DFT-PBE predicts that a sheet of Sb2S3 has a calculated lowest direct band-gap energy E_dir of 1.441 eV.